Calculated properties

Crystal & Case & Theory & Remark & Result \\
\hline
(010)-oriented 180° domain boundary in polar orthorhombic HfO$_2$, space group Pca2_1 & with the tetragonal pattern kept and the polar layers shifted by half a cell & HSE06 on r2SCAN+rVV10 geometries & not checked against measurements & barrier for the whole wall to move one step (with oxygen staying in its cation tetrahedron) 33.6 mJ/m² \\
(11-20) 180° domain boundary of R3c LiNbO$_3$ & Y-type domain wall, biaxial strain of -1% (⊥ c) & HSE06 on r2SCAN+rVV10 geometries & not checked against measurements; may be too high, as this method prefers another route & barrier for the whole wall to move one step 43.0 mJ/m² \\